A neutral P-on-Sb antisite in In4P2AsSb (space group P-4m2) (32-atom cell) was studied in HSE, where its average nearest-neighbor outward relaxation at the defect site equals -0.182 Å and its largest displacement of a host atom equals 0.183 Å. Within r²SCAN, a neutral vacant Rh site in La2Rh3Zn (space group R-3m, no. 166) (24-site supercell) is found to have an average nearest-neighbor outward relaxation at the defect site of -0.001 Å and a largest displacement of a host atom of 0.244 Å. Within r2SCAN+D3(BJ), a neutral vacant S site (site 2 of 2) in In5GaSe4S2 (space group P3m1, no. 156) (36-site supercell) is found to have an average nearest-neighbor outward relaxation at the defect site of -0.324 Å and a largest displacement of a host atom of 0.324 Å. Within r²SCAN, a neutral vacant Na site (6-fold site) in Na16Ba6N (space group Im-3m, no. 229) (46-site supercell) is found to have an average nearest-neighbor outward relaxation at the defect site of -0.157 Å and a largest displacement of a host atom of 0.165 Å. A neutral vacant Ca site in CaMg2MnSe4 (space group Fmmm, no. 69) (32-site supercell) was studied in r²SCAN, where its average nearest-neighbor outward relaxation at the defect site equals -0.014 Å and its largest displacement of a host atom equals 0.400 Å. A neutral vacant S site (site 3 of 4) in ZrTaMo2S8 (space group P-6m2, no. 187) (36-site supercell) was studied in r2SCAN+rVV10, where its average nearest-neighbor outward relaxation at the defect site equals 0.054 Å. A neutral Li vacancy in Li3BaNb4O12 (space group Im-3) (40-atom cell) was studied in r²SCAN, where its average nearest-neighbor outward relaxation at the defect site equals 0.122 Å and its largest displacement of a host atom equals 0.140 Å. Within r²SCAN, a neutral vacant Sn site (10-fold site) in Y3NiSn5 (space group P31m, no. 157) (27-site supercell) is found to have an average nearest-neighbor outward relaxation at the defect site of -0.052 Å. A neutral vacant Al site (next to 1 As and 3 P) in In2Al2P3As (space group P3m1, no. 156) (32-site supercell) was studied in r²SCAN, where its average nearest-neighbor outward relaxation at the defect site equals 0.072 Å and its largest displacement of a host atom equals 0.234 Å. A neutral Mn vacancy (next to 2 Fe and 10 Mn) in Mn7Fe (space group Fm-3m) (32-atom cell) was studied in GGA-PBEsol (remark: doubtful), where its average nearest-neighbor outward relaxation at the defect site equals -0.051 Å and its largest displacement of a host atom equals 0.084 Å. Within r²SCAN, a neutral vacant Si site (next to 3 Si and 1 Sn) in Sn6GeSi3 (space group R3m, no. 160) (30-site supercell) is found to have an average nearest-neighbor outward relaxation at the defect site of -0.115 Å and a largest displacement of a host atom of 0.885 Å. Within r²SCAN, a neutral vacant Ru site in K2PtCl6-type K2RuBr6 (36-site supercell) is found to have an average nearest-neighbor outward relaxation at the defect site of 0.190 Å and a largest displacement of a host atom of 0.382 Å. Within r²SCAN, a neutral vacant Al site (next to 8 Al, 1 Nb and 3 Ti) in TiNbAl6 (space group C2/m, no. 12) (24-site supercell) is found to have an average nearest-neighbor outward relaxation at the defect site of -0.030 Å and a largest displacement of a host atom of 0.097 Å. Neutral Al on the Nb site in NbWAlC (space group P-3m1, no. 164) (32-site supercell) was studied in r²SCAN, where its average nearest-neighbor outward relaxation at the defect site equals -0.020 Å and its largest displacement of a host atom equals 0.030 Å. Within r²SCAN, neutral Al on the Zn site (4-fold site) in Sr2Zn3Al5 (space group P-4m2, no. 115) (30-site supercell) is found to have an average nearest-neighbor outward relaxation at the defect site of 0.027 Å and a largest displacement of a host atom of 0.036 Å. Within r²SCAN, a neutral vacant Ge site in LaZrGe (space group I4/mmm, no. 139) (30-site supercell) is found to have an average nearest-neighbor outward relaxation at the defect site of 0.049 Å and a largest displacement of a host atom of 0.069 Å. Within r²SCAN, a neutral Mg vacancy in MgCrPd6 (space group P4/mmm) (32-atom cell) is found to have an average nearest-neighbor outward relaxation at the defect site of -0.030 Å and a largest displacement of a host atom of 0.042 Å. Within r²SCAN, a neutral vacant Al site in Sr3ZrAl2O9 (space group P-3m1, no. 164) (45-site supercell) is found to have an average nearest-neighbor outward relaxation at the defect site of 0.159 Å and a largest displacement of a host atom of 0.298 Å. Within r²SCAN, a neutral Zn vacancy (site 1 of 3) in 6H-ZnS (space group P63mc) (36-atom cell) is found to have an average nearest-neighbor outward relaxation at the defect site of -0.045 Å and a largest displacement of a host atom of 0.082 Å. A neutral vacant F site in PbBiO2F (space group P21/m, no. 11) (30-site supercell) was studied in r²SCAN, where its average nearest-neighbor outward relaxation at the defect site equals 0.012 Å and its largest displacement of a host atom equals 0.051 Å. Within r²SCAN, a neutral Mo vacancy in TiMoNi2Al4 (space group Pmm2) (32-atom cell) is found to have an average nearest-neighbor outward relaxation at the defect site of -0.015 Å and a largest displacement of a host atom of 0.097 Å. Neutral Al on the Co site in CoAl3 (space group P42/mnm, no. 136) (32-site supercell) was studied in r²SCAN, where its average nearest-neighbor outward relaxation at the defect site equals 0.129 Å and its largest displacement of a host atom equals 0.402 Å. Within r²SCAN, a neutral Cs vacancy in CsBeBr3 (space group C2/m) (40-atom cell) is found to have an average nearest-neighbor outward relaxation at the defect site of 0.017 Å and a largest displacement of a host atom of 0.165 Å. Within HSE, a neutral vacant Se site (next to 4 Zn) in Be2CdZn2Se5 (space group R3m, no. 160) (40-site supercell) is found to have an average nearest-neighbor outward relaxation at the defect site of -0.297 Å and a largest displacement of a host atom of 0.698 Å. A neutral Si vacancy in LaCo2SiP (space group I4mm) (25-atom cell) was studied in r²SCAN, where its average nearest-neighbor outward relaxation at the defect site equals 0.203 Å and its largest displacement of a host atom equals 0.204 Å. Within HSE, a neutral vacant Si site in K3SiTe3 (space group C2/m, no. 12) (28-site supercell) is found to have an average nearest-neighbor outward relaxation at the defect site of 0.231 Å and a largest displacement of a host atom of 1.110 Å. Within GGA-PBEsol, a neutral vacant Ni site in FeCoPdNi (space group P4mm, no. 99) (32-site supercell) is found to have an average nearest-neighbor outward relaxation at the defect site of -0.034 Å and a largest displacement of a host atom of 0.101 Å. A neutral vacant Sc site (next to 2 C and 1 N) in Sc8C3N (space group R-3m, no. 166) (24-site supercell) was studied in r²SCAN, where its average nearest-neighbor outward relaxation at the defect site equals 0.160 Å and its largest displacement of a host atom equals 0.194 Å. A neutral Sb vacancy (site 3 of 6) in Ga2Al2AsSb3 (space group Cm) (48-atom cell) was studied in r²SCAN, where its average nearest-neighbor outward relaxation at the defect site equals -0.506 Å and its largest displacement of a host atom equals 0.839 Å. Within r²SCAN, a neutral vacant Cr site in Ba3CrO5 (space group I4/mcm, no. 140) (36-site supercell) is found to have an average nearest-neighbor outward relaxation at the defect site of 0.350 Å and a largest displacement of a host atom of 0.432 Å. A neutral vacant Pt site in Hf5Pt3 (space group P63/mcm, no. 193) (32-site supercell) was studied in r²SCAN, where its average nearest-neighbor outward relaxation at the defect site equals 0.007 Å and its largest displacement of a host atom equals 0.185 Å. A neutral Al vacancy (site 1 of 4) in NbMoAg2Al4 (space group Pmm2) (32-atom cell) was studied in r²SCAN, where its average nearest-neighbor outward relaxation at the defect site equals 0.009 Å and its largest displacement of a host atom equals 0.092 Å.